First-principles data

CoPtNi3 [I4mm] / MACE-MPA-0 (machine-learned potential) / average volume per atom: 12.1 Å^3/atom
RuPd2O6 [P-31m] / rVV10 / average volume per atom: 11.8 Å^3/atom